{"formula": "MoNiB", "sg": "I4/mcm", "case": "random alloy", "xc": "DFT (r2SCAN)", "E_form [eV atom⁻¹]": -0.18}
{"formula": "ordered Mg0.8Cd0.2S", "sg": "#156", "xc": "DFT (r2SCAN)", "E_form [eV atom⁻¹]": -1.48}
{"formula": "Y2BiGaS6", "sg": "#11", "xc": "r2SCAN+rVV10", "E_form [eV atom⁻¹]": -1.49}
{"formula": "Sr6MnIn(BO3)6", "sg": "P-1", "xc": "r2SCAN+U", "E_form [eV atom⁻¹]": -2.95}
{"formula": "MgAu2F12", "sg": "#115", "xc": "r2SCAN+rVV10", "E_form [eV atom⁻¹]": -1.47}
{"formula": "Ca11Al14O32", "sg": "#5", "xc": "DFT (r2SCAN)", "E_form [eV atom⁻¹]": -3.30}
{"formula": "La3FeO7", "sg": "#63", "xc": "DFT (r2SCAN)", "E_form [eV atom⁻¹]": -2.97}
{"formula": "Ca1.25Sr3.75Si3", "sg": "#140", "case": "randomly substituted solid solution", "xc": "DFT (r2SCAN)", "E_form [eV atom⁻¹]": -0.49}